formula, space group, case, functional, result, experiment
ScInO3, "P63/mmc, #194", -, LDA, crystal density 5.547 g cm⁻³; mean NN distance 2.064 Å; unit cell dimension a 3.404 Å; c 12.40 Å; average Sc-site bond length (5 nearest neighbors) 2.015 Å, -
ZnCdTe2, "P3m1, #156", "(0001) plane strained biaxially by +1.5%, remaining dimensions unchanged", HSE06@PBE, calculated bandgap 1.27 eV, -
Al2CuNi, "P2/m, #10", -1% biaxial strain parallel to (001), PET-OMat-S (machine-learned potential), V/N 12.8 Å3/atom, -
NiPt3Si4, "Cmc21, #36", -1% biaxial strain parallel to (001), PBEsol, V/N 14.0 Å3/atom, -
Fe5Y, "P6/mmm, #191", "(0001) plane strained biaxially by -3%, remaining dimensions unchanged", PW91, net spin moment 1.38 μB per atom, -
InGa3P2Sb2, Pm, -, PBE, DOS near E_F (about ±0.2 eV) 0.047 states/eV per atom, -
Mn2Fe2Co10NiPd, I4/mmm, -, PBE, DOS near E_F (about ±0.4 eV) 1.293 states/eV per atom; spin polarisation in the vicinity of the Fermi level -10.65 %; max. atomic spin moment m_s 2.800 Bohr magnetons, -
Sc5AlN6, R32, -, r2SCAN, crystal density 3.606 g cm⁻³; mean NN distance 2.063 Å; unit cell dimension a 6.312 Å; c 13.45 Å; average Sc-site bond length (4 nearest neighbors) 2.160 Å, -
MgSn5O6, "P4mm, #99", under 8 GPa pressure, PBE+D3(BJ), V/N 14.8 Å3/atom, -
Ni2PtCo, "Pmmm, #47", -, PBEsol, V/N 11.7 Å3/atom, -
PdRuMn6, "P-6m2, #187", -0.75% biaxial strain parallel to (0001), PBEsol, calculated bandgap 0.00 eV, -
InS (indium monosulfide), "I4/mcm, #140", -, MACE-MPA-0 (machine-learned potential), E_form -0.44 eV per atom, "InS (Pnnm): formation enthalpy -133.9 kJ/mol, or -0.6939 eV/atom (298 K)"